DFT results

[ωB97X-D3(BJ)] gaseous TiCl4(NCMe)⁺, doublet, cation of: (acetonitrile)tetrachlorotitanium: Hirshfeld charge on Ti = 0.47 e, least positive Hirshfeld charge at a single Cl center = -0.01 e, highest Hirshfeld charge on any Cl atom = 0.09 e, Hirshfeld charge on the acetonitrile ligand = 0.38 e, Ti Hirshfeld spin population = 0.00, lowest spin population on an individual chlorine atom from Hirshfeld analysis = 0.00
[ωB97X-D3(BJ)] gaseous SH(OiPr)⁺, doublet, cation of: hydrido(isopropoxo)sulfur (remark: the ion is at best metastable): Hirshfeld charge on S = 0.48 e, Hirshfeld charge on the terminal H atom bonded to the central S = 0.14 e, Hirshfeld charge on the isopropoxide ligand = 0.37 e, S Hirshfeld spin population = 0.63, integrated spin density on the monoatomic H ligand of the central S (Hirshfeld partitioning) = 0.02, integrated Hirshfeld spin density on the isopropoxy group = 0.35